Simulation summary

PBEsol gives VCr5 in Cmmm a unit cell dimension a of 4.010 angstrom, a lattice parameter b of 12.02 angstrom, a c of 2.835 angstrom, a ρ of 7.555 g/cm3 and a ⟨d_NN⟩ of 2.435 angstrom.

PET-OMat-S (machine-learned potential) predicts that TaNb₂SiGe₅ in #5 ((001) biaxial strain, ε = -1.2%) has a cell volume per atom of 16 Å^3/atom.